compound; symmetry; case; functional; remark; result
V₆O₁₃; C2/m; point defect v_O×, Wyckoff position 4i (0.11, 0, 0.8), O-rich limit; r2SCAN+U; -; "formation energy before geometry optimization 4.40 eV; net magnetic moment change Δμ 2 Bohr magnetons"
KHo(CO₃)₂; C2/c; point defect V_O×, 8f position, fractional coordinates 0.23, 0.02, 0.62, oxygen-rich environment; DFT (r2SCAN); -; "formation energy before geometry optimization 5.02 eV; change in total magnetization ΔM (4f moments not counted) 0.0 Bohr magnetons"
Ni₂₁Zn₂B₂₀; I4/mmm; point defect V_Zn×, Zn-rich conditions; DFT (r2SCAN); -; "formation energy before geometry optimization 1.19 eV; net magnetic moment change Δμ 0.0 Bohr magnetons"
Au₃Zn; Cmce; point defect V_Au×, in the gold-rich limit, 8e position at fractional coordinates 0.25, 0.25, 0.25; DFT (r2SCAN); -; formation energy before geometry optimization 0.58 eV
InGaF₆; R-3; point defect V_Ga×, Ga-rich conditions; DFT (r2SCAN); -; "formation energy before geometry optimization 15.86 eV; net magnetic moment change Δμ 1 Bohr magnetons"
PrCu₄Al₈; I4/mmm; point defect V_Pr×, Pr-rich conditions; DFT (r2SCAN); -; "formation energy before geometry optimization 2.94 eV; change in total magnetization ΔM (4f moments not counted) 0.0 Bohr magnetons"
Pr3Pd6Sb5; Pmmn; neutral Pr vacancy, site 2a at 0.25 0.25 0.24, Pr-rich; DFT (r2SCAN); -; "formation energy before geometry optimization 4.26 eV; change in total magnetization ΔM (4f moments not counted) 0.0 Bohr magnetons"
SiP₂O₇; P6₃/m; point defect V_P×, P-rich conditions; DFT (r2SCAN); -; "formation energy before geometry optimization 15.96 eV; net magnetic moment change Δμ 1 Bohr magnetons"
SnGe2Si; I-42d; neutral Si vacancy, Si-rich; DFT (r2SCAN); -; "formation energy before geometry optimization 3.26 eV; net magnetic moment change Δμ 0.0 Bohr magnetons"
Ba2MoO5; Pna21; neutral O vacancy, site 4a at 0.01 0.0 0.72, O-rich; DFT (r2SCAN); -; "formation energy before geometry optimization 5.40 eV; net magnetic moment change Δμ 0.0 Bohr magnetons"
orthorhombic FeSi₂; -; point defect V_Si×, Wyckoff position 16g (0.13, 0.23, 0.45), Si-rich limit; DFT (r2SCAN); -; "formation energy before geometry optimization 3.31 eV; net magnetic moment change Δμ 0.0 Bohr magnetons"
Ti₃SnO₈; Immm; point defect V_Ti×, 4f position, fractional coordinates 0.25, 0.5, 0, Ti-rich chemical potential; DFT (r2SCAN); -; "formation energy before geometry optimization 17.69 eV; net magnetic moment change Δμ 2 Bohr magnetons"
CaP₃; P-1; point defect V_P×, Wyckoff position 2i (0.37, 0.68, 0.89), P-rich limit; DFT (r2SCAN); -; formation energy before geometry optimization 1.86 eV
AgVP₂S₆; P2/c; point defect v_P×, P-rich conditions; r2SCAN+rVV10; ends as S on P's site beside a vacancy of S; "formation energy before geometry optimization 5.51 eV; net magnetic moment change Δμ 1 Bohr magnetons"
Cs₃CeHo₂Te₆; C2/m; point defect V_Ho×, Ho-rich conditions; r2SCAN+rVV10; -; formation energy before geometry optimization 6.38 eV
TaW₃; Fm-3m; point defect V_W×, 8c position, (x, y, z) = (0.25, 0.25, 0.25), tungsten-rich environment; DFT (r2SCAN); -; "formation energy before geometry optimization 4.19 eV; net magnetic moment change Δμ 0.0 Bohr magnetons"
junitoite (CaZn₂Si₂O₇·H₂O); -; point defect V_H×, H-rich conditions; DFT (r2SCAN); -; "formation energy before geometry optimization 3.27 eV; net magnetic moment change Δμ 1 Bohr magnetons"
L12-ordered Fe₃Pt; -; point defect V_Pt×, Pt-rich conditions; DFT (r2SCAN); -; "formation energy before geometry optimization 3.24 eV; net magnetic moment change Δμ -0.2 Bohr magnetons"
BaRu₆O₁₂; P4/n; point defect V_Ru×, Wyckoff position 8g (0.08, 0.6, 0.25), Ru-rich limit; DFT (r2SCAN); -; "formation energy before geometry optimization 4.24 eV; net magnetic moment change Δμ 2 Bohr magnetons"
Nb₂SnC MAX phase; -; point defect V_Sn×, Sn-rich conditions; DFT (r2SCAN); -; "formation energy before geometry optimization 1.57 eV; net magnetic moment change Δμ 0.0 Bohr magnetons"
mullite-type Bi₂Ga₄O₉; -; point defect V_Bi×, Bi-rich conditions; DFT (r2SCAN); -; "formation energy before geometry optimization 8.84 eV; net magnetic moment change Δμ 1 Bohr magnetons"
D011 NiAl₃; -; point defect V_Ni×, Ni-rich conditions; DFT (r2SCAN); -; "formation energy before geometry optimization 2.51 eV; net magnetic moment change Δμ 0.0 Bohr magnetons"
InGa₃N₄; Cm; point defect V_N×, 2a position, fractional coordinates 0.43, 0, 0.74, nitrogen-rich environment; DFT (r2SCAN); -; formation energy before geometry optimization 2.10 eV
CuPt-ordered GaAlAs₂; -; point defect V_Al×, Al-rich conditions; DFT (r2SCAN); -; formation energy before geometry optimization 4.69 eV
LaIrGe₃; I4mm; point defect V_Ir×, Ir-rich conditions; DFT (r2SCAN); -; "formation energy before geometry optimization 2.84 eV; net magnetic moment change Δμ 0.0 Bohr magnetons"
Ca6AgAu2; Immm; neutral Ag vacancy, site 2a at 0 0 0, Ag-rich; DFT (r2SCAN); -; "formation energy before geometry optimization 0.82 eV; net magnetic moment change Δμ 0.0 Bohr magnetons"
CaCu3Co4O12; Im-3; neutral Co vacancy, Co-rich; r2SCAN+U; -; "formation energy before geometry optimization 6.33 eV; net magnetic moment change Δμ 0.2 Bohr magnetons"
Ge₃Si₁₃; P1; point defect V_Si×, 1a position, fractional coordinates 0.87, 0.62, 0.13, silicon-rich environment; DFT (r2SCAN); -; "formation energy before geometry optimization 3.77 eV; net magnetic moment change Δμ 0.0 Bohr magnetons"
NiCr₂S₄; C2/m; point defect V_Cr×, Cr-rich conditions; DFT (r2SCAN); -; formation energy before geometry optimization 4.78 eV
La₂RuRh₃Si₄; P-4m2; point defect V_Ru×, Ru-rich conditions; DFT (r2SCAN); -; "formation energy before geometry optimization 2.62 eV; net magnetic moment change Δμ 0.0 Bohr magnetons"
Th₇Ru₃; P6₃mc; point defect V_Th×, 6c position, (x, y, z) = (0.46, 0.54, 0.51), thorium-rich environment; DFT (r2SCAN); -; "formation energy before geometry optimization 2.66 eV; net magnetic moment change Δμ 0.0 Bohr magnetons"
alpha-PbO2-type GeO₂; -; point defect V_O×, O-rich conditions; DFT (r2SCAN); -; "formation energy before geometry optimization 5.18 eV; net magnetic moment change Δμ 0.0 Bohr magnetons"